Simulation summary

ZrSSe (space group P-3m1) / HSEsol / calculated bandgap 0.61 eV; vs expt.: band gap = 1.46 eV (single crystal, n-type, approximate)
Na3As (space group No. 194) / HSE / calculated bandgap 0.76 eV